r2SCAN on r2SCAN+rVV10 geometries run on gaseous tantalum pentabromide (TaBr5), Br atom (bonded to Ta; Br-Ta 2.48 Å; one of 2 alike), single molecule in vacuum finished: ground-state Bader charge of Br = -0.47 e, Bader charge on Br in the core-hole state, including the charge of the hole = 0.13 e
r2SCAN on r2SCAN+rVV10 geometries run on (0001)-oriented β-Si3N4 with surface concentrations of 6.0 × 10¹⁴ NH2/cm² and 6.0 × 10¹⁴ NH/cm², Br atom (bonded to Br) of intact adsorbed Br2, areal coverage of 0.67 per square nanometer finished: ground-state Bader charge of Br = -0.33 e
r2SCAN on r2SCAN+rVV10 geometries run on 0.25 ML O(hcp)/Ru(0001)-(2×2), Br atom (bonded to 3 Ru of the surface) of reacted HBr (split into Br (on Ru) and H (on Ru)), areal coverage of 0.99 per square nanometer (remark: other products may be lower) finished: ground-state Bader charge of Br = -0.29 e, Bader charge on Br in the core-hole state, including the charge of the hole = 0.08 e, number of electrons gained by the adsorbate on core-hole formation from Bader analysis, which overestimates the charge transfer = 0.63
r2SCAN on r2SCAN+rVV10 geometries run on amorphous InGaZnO4 surface with OH at an areal density of 6.9 nm⁻², Br atom (bonded to Ga of the surface; accepting an H bond from O) of reacted HBr (split into Br (on Ga) and H (on O)), areal coverage of 0.86 per square nanometer (remark: one small patch, and a learned potential made the glass; the surface is metastable, as it has a lower form; other products may be lower) finished: ground-state Bader charge of Br = -0.59 e, Bader charge on Br in the core-hole state, including the charge of the hole = 0.14 e, number of electrons gained by the adsorbate on core-hole formation from Bader analysis, which overestimates the charge transfer = 0.27
r2SCAN on r2SCAN+rVV10 geometries run on bare Rh(111), Br atom (bonded to 3 Rh of the surface; one of 2 alike) of reacted Br2 (split into 2 × Br (on Rh)), coverage 1.01 per nm² (remark: other products may be lower) finished: ground-state Bader charge of Br = -0.27 e, Bader charge on Br in the core-hole state, including the charge of the hole = 0.06 e, number of electrons gained by the adsorbate on core-hole formation from Bader analysis, which overestimates the charge transfer = 0.69
r2SCAN on r2SCAN+rVV10 geometries run on Si(100)(2×1) with 0.5 ML NH2 and 0.5 ML H paired on each dimer, with NH2 confined to one side of the row, Br atom (no bond to the surface; accepting 2 H bonds from N) of reacted HBr (split into Br (with no bond to the surface) and H (on N)), areal coverage of 0.85 per square nanometer (remark: other products may be lower) finished: ground-state Bader charge of Br = -0.73 e, Bader charge on Br in the core-hole state, including the charge of the hole = 0.04 e, number of electrons gained by the adsorbate on core-hole formation from Bader analysis, which overestimates the charge transfer = 0.23
r2SCAN on r2SCAN+rVV10 geometries run on bare RuAl(110), Br atom (bonded to Ti, and to Ru of the surface; one of 4 alike) of intact adsorbed TiBr4, coverage 1.00 per nm² (remark: partly dissociated, with a bond stretched by over 18%; at best metastable, as a reacted form is lower) finished: ground-state Bader charge of Br = -0.53 e, Bader charge on Br in the core-hole state, including the charge of the hole = 0.00 e, number of electrons gained by the adsorbate on core-hole formation from Bader analysis, which overestimates the charge transfer = 0.62, highest minus lowest initial-state Br 3d5/2 core-level shift (CLS) among like atoms = 0.30 eV